When the monoanion [Pd(C2O4)(OH)(H2O)]⁻ in water solution (square planar, singlet, ligand bound by 2 carboxyl O; ligand, in any protonation state: oxalate) is calculated with B3LYP-D4/C-PCM with no outer waters, the minimum Pd–O_carboxyl bond distance is 2.010 Å, the greatest interatomic distance between palladium and a carboxyl oxygen bonded to it is 2.048 Å, the Pd–OH bond length is 1.982 Å and the length of the Pd–O(aqua) bond is 2.094 Å.